DFT results

rev-vdW-DF2 predicts that a GaTe/α-In2Se3 heterostructure (GaSe-type monolayer on polar monolayer) (GaTe in the GaSe structure on the sixfold side of the polar layer, whose dipole points away from it, 1×1 on 1×1 cells, polar layer strained to fit) (remark: not checked against measurements; sensitive to the choice of valence shells) has an interlayer binding energy of 18.75 meV/Å² and a van der Waals gap (distance between facing atomic planes) of 3.010 Å.
HSE06 (relaxed in HSE06) predicts that a single Cl-for-O substitution in an amorphous oxide with cation composition In:Ga:Zn = 2:1:2 (site average) (remark: a learned potential made the glass; not checked against measurements; some of the neutral vacancies are shallow in r2SCAN, and may ionise in a larger cell) has a Fermi level, counted upwards from the conduction band minimum, at which the ion takes two electrons and parts into a neutral O vacancy and a distant ion (charge +1) of 0.49 eV.
HSE06 ΔSCF predicts that a Si atom (bonded to 1 H at 1.69 Å and 4 Si at 2.34 to 2.49 Å; bonded to the added H; 7.8 Å into the Si from the other interface) at interstitial H (charge -1; 8.9 Å into the Si from the interface) in a stack of Si(001) with an overlayer of SiO2 (model 3) (remark: atoms' shifts narrowly missed their lab check; one small model of the interface; the frozen core made Si's shifts 12% too large in test molecules) has a defect-induced shift in the Si 2p binding energy of the same atom of -0.45 eV.
rev-vdW-DF2 predicts that SiH2I2* dissociation to SiH2I* + I* over Si-precovered, Si-terminated NbSi2(10-12) (13.7 adatoms/nm²) (lateral cell area: 1.53 nm²) (remark: this method missed its lab check on clean surfaces' barriers; the surface itself rearranges; the layer has a lower arrangement that the search missed) has a reverse activation barrier from the separately adsorbed products of 1.29 eV.
r2SCAN-D4//ωB97X-D3(BJ) gives the gas-phase protolysis Mo(OH)3F3 + H2O → Mo(OH)4F2 + HF (remark: the same calculation in ωB97M-V missed its lab check on activation energies) an activation enthalpy ΔH‡ at 298 K for the singlet pathway from isolated reactants of 33.0 kJ/mol.
HSE06-D3(BJ) on r2SCAN+rVV10 geometries gives a bilayer of BiTeBr (Te-Bi-Br from the bottom) in AbC CaB stacking (anion positions in capital letters, lowest atomic plane first) (remark: not checked against measurements; sensitive to the layer spacing, which this method didn't relax) a ΔE relative to AbC AbC stacking of 143.50 meV per unit cell.
r2SCAN+rVV10//rev-vdW-DF2 gives splitting of Ru(PF3)5* into Ru(PF3)4* and PF3* on the (0001) face of ruthenium with preadsorbed hydrogen at 7.5 × 10¹⁴ cm⁻² (lateral cell area: 1.59 nm²) (remark: the same calculation in rev-vdW-DF2 missed its lab check on clean surfaces' barriers; the barrier may be too high, as the path starts above the reactants' lowest state; no saddle was found on the path) a maximum energy along the proposed reaction path, relative to the adsorbed reactant of 0.92 eV and an E_a,app along the proposed path (gas-phase reactant as reference) of 0.10 eV.
RPBE on r2SCAN geometries predicts that Y migration by the vacancy mechanism in MoC (space group P-6m2) (on Mo's site, paired with a vacancy of Mo) (remark: the same calculation in r2SCAN missed its lab check) has a diffusion activation energy at constant vacancy concentration of 2.21 eV.
rev-vdW-DF2 gives the band of the symmetric Mo-C stretch of CH2 bonded to C and three Mo (mixed with the skeletal bend at CH2 bonded to C and three Mo; skeletal bend at Mo bonded to C and 10 Mo; one mode per cell) at the reacting site before the step Et* + H* → C2H6 (earlier: C2H6 dissociates at a bond to H) on pristine Mo(110) slab (A_cell = 1.1 nm²) (remark: not checked against measurements) an absolute IR intensity A per cell (E-field perpendicular to the surface) of 0.0 km/mol.
HSE06 gives the La_Al–V_O complex in alpha-alumina (space group R-3c) (overall spin moment 1 μB when the defect charge is -1, 0 μB when it is -2) (remark: the spin is unsure) a total mass-weighted distortion ΔQ (-1/-2) of 1.67 amu^½ Å and a peak atomic displacement for the -1/-2 charge-state pair of 0.15 Å.
ωB97X-D3(BJ) predicts that the transition state of the gas-phase ligand exchange SiF3CH2CH3 + Zn(C2H5)2 → SiF2(CH2CH3)2 + Zn(C2H5)F (singlet path) has a length of the developing zinc–fluorine bond of 2.46 Å and a Mayer bond order (MBO) of the Zn–F bond being formed of 0.09.
HSE06 predicts that an N vacancy near the interface of SiO2 on polar Al0.25Ga0.75N surfaces (3.9 Å into the Al0.25Ga0.75N from interface 1, the metal face, (0001), of Al0.25Ga0.75N against SiO2, at a site bonded to 2 Al + 2 Ga) (remark: one site in one model; includes a wider rearrangement of the stack; this method missed its lab check) has an E_t − E_v (0/-1), a-SiO2 of 4.34 eV and a conduction band minimum of amorphous SiO2 minus the (0/-1) charge transition level of 3.13 eV.
r2SCAN with semicore states gives an In atom (bonded to 6 O at 2.13 to 2.29 Å) in amorphous indium-gallium oxide (2:1 In:Ga) (pristine structure from quench run 6) (remark: such values missed their lab check, which had only other elements; a learned potential made the glass) a quadrupole coupling constant C_Q of ¹¹⁵In of -109 MHz.
ωB97M-V/SMD//B3LYP-D4 gives the aqueous-phase reaction of H2O2 with the scandium silicate model cluster Sc(OH)2(H2O)–OSi(OH)3 that breaks the Sc–O bond but preserves the O–O bond (3 additional explicit H₂O, etchant at 1 mol L⁻¹, path starting with binding of the new group at the metal center) (remark: this method missed its lab check; includes the metal's uptake of water; the metal may hold too few waters; forms with a further bridge, which can be much lower, were left out) an INT3 ΔE_el vs. isolated reactants (bond intact, new non-water group bound to the metal) of -105.4 kJ/mol, an electronic energy ΔE of transition state 4 (Sc–O bond rupture) referenced to the free reactants of -93.6 kJ/mol and a ΔE_elec of the product complex vs. separated reactants of -115.2 kJ/mol.
HSE06 predicts that O-site N near the a-SiO2/a-InGaZnO4 interface (site in the amorphous InGaZnO4 film, 2.5 Å off interface 1, bonds to 1 gallium, 1 indium and 1 zinc) (remark: one site in one model; a nearby site is lower; a lower state of another sort isn't counted; includes a wider rearrangement of the stack; not converged with the cell's size; this method missed its lab check) has a U_eff (q = +2) of 1.13 eV.
r2SCAN gives Au on W's site next to a vacancy of W in W (space group Im-3m) (in the lowest form on its migration path) (remark: the same calculation in PBEsol missed its lab check) a P_min, lowest principal value of the elastic dipole tensor P_ij (P > 0 for expansion) of -13.1 eV, a middle principal value of the elastic dipole tensor P_ij (positive = expands the crystal) of -8.3 eV and a P_1 (elastic dipole principal values ordered P_1 ≥ P_2 ≥ P_3, positive for dilatation of the crystal) of -8.3 eV.
rev-vdW-DF2 predicts that CH2CCHC on Ir(111) with 3.9 preadsorbed C atoms per nm² (lateral cell area: 1.03 nm²) (remark: the search may have missed a lower arrangement of the layer) has a shortest C-Ir distance (adsorbate C, surface Ir) of 1.98 Å, a longest carbon-carbon bond length in the adsorbate of 1.46 Å and a r_max(C–H), adsorbate-internal bonds of 1.10 Å.
r2SCAN gives an O atom (neighbours Ga at 1.91 Å (which has 4 O), Zn at 1.99 Å (4 O), Zn at 2.06 Å (4 O), In at 2.27 Å (5 O); 2.94 Å from the defect) at an O vacancy with one H 2.0 Å away (charge 0; as H on metal; the missing O was bonded to 2 In and 2 Zn; the metals nearest to the vacant site are In at 2.1 Å, In at 2.2 Å, Zn at 2.2 Å, Zn at 2.4 Å and Zn at 3.4 Å) in amorphous In-Ga-Zn oxide (In:Ga:Zn = 2:1:1) (remark: not checked against measurements; a learned potential made the glass; it may ionize in a larger cell; this form is never the stable one in HSE06) an isotropic ¹⁷O hyperfine constant a_iso of -76.7 MHz, a principal ¹⁷O HFCC (smallest in magnitude) of -68.1 MHz, a principal ¹⁷O HFCC (middle in magnitude) of -68.4 MHz and a principal ¹⁷O hyperfine coupling constant of largest magnitude of -93.4 MHz.
r2SCAN on HSE06 geometries gives an Al_Si center in zirconium silicate (ZrSiO4) (space group I4_1/amd) (charge 0, spin 1/2, about Cs symmetry, nucleus: Zr with 8 O at 2.07 to 2.30 Å, 2.22 Å from the atom with the most spin) (remark: a lower, rearranged state exists; the sign means little, as η is near 1) a C_Q(⁹¹Zr) of -17.1 MHz.
DD-PBE0 on HSE06 geometries gives an Ir_Si center in 3C-silicon carbide (space group F-43m) (3C polytype, charge 0, spin 1/2, about Cs symmetry, nucleus: Si with 4 C at 1.88 to 1.91 Å, 3.1 Å from the atom with the most spin) (remark: probably depends on the cell's size; the isotropic part lacks core polarization) a ²⁹Si isotropic hf coupling (A_xx + A_yy + A_zz)/3 of -7.77 MHz and a silicon-29 dipolar hyperfine coupling constant (A∥ − A_iso)/2 of -0.68 MHz.
r2SCAN on HSE06 geometries predicts that the Ge_Zr–Sr_Zr complex in m-zirconia (charge -1, spin 1/2, about C1 symmetry, nucleus: Zr with 7 O at 2.07 to 2.21 Å, 2.16 Å from the atom with the most spin) (remark: this charge is never the stable one; the sign means little, as η is near 1) has a C_Q(⁹¹Zr) of -23.8 MHz.
HSE06 ΔSCF on r2SCAN+rVV10 geometries predicts that a Cl atom (in Cl2HSi; bonded to Si; one of 2 alike) of reacted SiH2Cl2 (split into Cl2H2OSi (with OH from the slab, with no bond to the surface) and H (on Ge)) on OH- and H-passivated Ge(100)-2×1 (one of each per dimer, OH lining one side of the row and H the other) (surface concentration Γ = 0.78 nm⁻²) (remark: not checked against measurements; other products may be lower) has an E_B(Cl 2p3/2) − E_B(Cl 2p3/2, Cl bonded to Si in SiH2Cl2 gas) of -1.50 eV.
LAK on r2SCAN geometries gives a Ga atom (bonded to 4 O at 1.81 to 1.89 Å) in a-In–Ga–Zn–O with cation ratio In:Ga:Zn = 3:2:1 (pristine structure from quench run 7) (remark: such values missed their lab check; a learned potential made the glass) a NQCC C_Q for Ga-71 of -18.8 MHz.
r2SCAN on HSE06 geometries gives the Be_C–O_C complex in carbon (C) (space group Fd-3m) (charge -1, spin 1/2, about Cs symmetry, nucleus: Be with 1 O at 1.62 Å and 3 C at 1.64 to 1.65 Å, part of the defect, 2.75 Å from the atom with the most spin) a ⁹Be Fermi contact parameter of -0.22 MHz, a dipolar hyperfine coupling constant T of ⁹Be (A∥ = a_iso + 2T) of -0.51 MHz, a quadrupole interaction constant eQV_zz/h for ⁹Be of 1.69 MHz and an atomic spin population (Voronoi partitioning) of 0.002 electrons.
r2SCAN+rVV10 gives the etch step (*O)3SiF + Cl(g) → (*O)2SiClF + *O• (Cl• breaking the Si-O back bond, from the Si side) on non-crystalline SiO2 with 4.1 F atoms per square nanometre (Si site, starting bonds (Å): F 1.56, O 1.61, O 1.62, O 1.63, cell 1.45 nm²) (remark: one patch of a glass that a learned potential made; one site of one small amorphous model; the surface is metastable, as it has a lower form) a q_TS(Si) of the reacting atom (Bader) of 3.31 e, a q_TS(O) of the reacting atom (Bader) of -1.20 e and a q_TS(Cl) of the reacting atom (Bader) of -0.43 e.
RPBE//rev-vdW-DF2 gives the reaction Rh(acac)(cod)(g) + 19 H2O(g) → Rh(s) + 8 CO2(g) + 5 CO(g) + 57/2 H2(g) (acac: acetylacetonate, cod: 1,5-cyclooctadiene) (remark: this method missed its lab check, putting depositions too far uphill) a ZPE-uncorrected reaction energy (electronic energies only) of 14.08 eV, a free energy change of the reaction at 200 °C, 1 bar of each gas of -3.75 eV, a free energy change of the reaction at 300 °C, 1 bar of each gas of -6.32 eV and a free energy change of the reaction at 400 °C, 1 bar of each gas of -8.97 eV.
r2SCAN+rVV10 gives the band of the torsion of OH bonded to Ga (the 2nd highest in wavenumber of 3 such; one mode per cell) at the reacting site after the step O-H* + MoO2Cl2 → O-MoO2Cl* + HCl on GaAs(110) with all Ga on-top sites singly occupied by OH and all As on-top sites by H (A_cell = 1.4 nm²) (remark: the product may have lower forms) a harmonic vibrational wavenumber ν̃ of 398 cm-1 and a harmonic vibrational frequency upon H-to-D isotopic substitution of 288 cm-1.
r2SCAN on r2SCAN+rVV10 geometries gives a C atom (in C2H5; bonded to 2 H and C, and to Si of the surface) of reacted ZnEt2 (split into C2H5Zn (on N) and C2H5 (on Si)) on bare β-Si3N4 (10-10) surface (surface concentration Γ = 0.76 nm⁻²) (remark: other products may be lower) a Bader charge on C in the ground state of -0.72 e, a q_Bader(C) with the core hole (hole charge included) of -1.41 e and a change in adsorbate Bader electron population from the ground state to the core-hole state (overestimates electron transfer) of 0.23.
r2SCAN-D4//ωB97X-D3(BJ) predicts that the gas-phase dissociative electron attachment e⁻ + Si(OMe)3(dmp) → Si(OMe)3⁻ + dmp (dmp: 3-dimethylaminopropyl) (remark: not checked against measurements) has a thermochemical threshold at 0 K of 2.43 eV.
PW6B95-D3(BJ)//ωB97X-D3(BJ) gives a gas-phase ligand-exchange intermediate (reactants Rh(CH2CHCH2)(CO)2 + GeH4, products RhH(CO)2 + GeH3CH2CHCH2) (on the singlet surface, with no reacting bonds present except the existing Rh–C and the new Rh–H) (remark: not checked against measurements) a relative enthalpy ΔH at 298 K (isolated reactants taken as zero) of -8.8 kJ/mol.
HSE06 on r2SCAN geometries predicts that a Ga atom (bonded to 4 O; 3.65 Å from the defect) at an O vacancy holding one H (charge +1; as H on metal; the missing O was bonded to 2 Ga and 2 Zn; nearest metals Zn at 1.9 Å, Ga at 1.9 Å, Zn at 2.4 Å, Ga at 2.4 Å and Zn at 3.4 Å) in amorphous gallium-zinc oxide (2:1 Ga:Zn) (remark: such values missed their lab check; a learned potential made the glass; the sign means little, as η is near 1) has a NQCC C_Q for Ga-71 of -9.3 MHz.
PBEsol on HSE06 geometries gives a Cr_La center in hexagonal lanthanum oxide (space group P-3m1) (charge 0, spin 3/2, about Cs symmetry, nucleus: Cr with 4 O at 1.86 to 1.94 Å, part of the defect and with the most spin) (remark: transition-metal guests' couplings missed their lab check; the orbital term is left out, and may be large) a ⁵³Cr isotropic hyperfine parameter a of 24.5 MHz and an axial part (A∥ − A_iso)/2 of the ⁵³Cr hyperfine tensor of 1.04 MHz.